{"formula": "ordered WGe0.2Si1.8", "sg": "I4mm, no. 107", "case": "point defect Nb_W (site 1 of 5), doped with 10% niobium", "xc": "hybrid DFT (HSE06)", "DOS within ~0.4 eV of E_F [states/eV per atom]": 0.132}
{"formula": "Ag3PdAu2Sn8 intermetallic", "sg": "Pm, no. 6", "xc": "DFT (r2SCAN)", "ρ_calc [g/cm³]": 8.946, "nearest-neighbor distance averaged over all atoms [Å]": 2.793, "lattice parameter along the a axis [Å]": 7.765, "b-axis length [Å]": 4.449, "cell length c [Å]": 9.864, "β (conventional cell) [deg]": 105.0}